Simulation summary

V_O near the a-Al₂O₃/a-InGaZn₄O₇ interface, 0.2 Å into the amorphous InGaZn4O7 from interface 2; HISS (remark: one site in one model; the glass itself may hold the carrier; a lower structure may be missing; the same calculation in HSE06 missed its lab check); thermodynamic charge-state transition energy (+2/0) measured from the valence band top of amorphous InGaZn₄O₇: 2.88 eV
N_O defect near the interface between amorphous HfO₂ and the amorphous InGaZn₄O₇ beneath it, 6.7 Å into the amorphous InGaZn4O7 from interface 1; HSE06 (remark: one site in one model; includes a wider rearrangement of the stack; this method missed its lab check); thermodynamic charge-state transition energy (+3/+2) measured from the valence band top of amorphous InGaZn₄O₇: 1.24 eV